Calculated properties

* FeTi2S4 (Fd-3m), at 6 GPa: WC (remark: doubtful: so small a gap may close between the k-points) theoretical E<sub>g</sub> 0.0 eV
* CsMg<sub>3</sub>CdBi<sub>3</sub> (Pmm2): HSE theoretical E<sub>g</sub> 0.9 eV
* CsCl-type CaO, at 2 GPa: SCAN+rVV10 directionally averaged hole effective mass (harmonic mean) 0.726 mₑ
* GaAl<sub>4</sub>N<sub>2</sub>As<sub>3</sub> (R3m): PET-OMat-S (machine-learned potential) cell volume per atom 18 Å^3/atom
* ZrNb (Pmm2), on the lattice of TaNb: HSE theoretical E<sub>g</sub> 0.0 eV
* NbWCo<sub>9</sub>Cu (R3m): HSE (remark: doubtful: the cell isn't fully relaxed) enthalpy of formation 0.1 eV per atom
* BiAsSe<sub>2</sub>Te (R-3m), on the lattice of BiSbSe2Te: HSE06+D3 theoretical minimum direct energy gap 1.009 eV
* ordered Sn<sub>0.25</sub>Ge<sub>0.75</sub>S (Pmmm): LDA cell volume per atom 20 Å^3/atom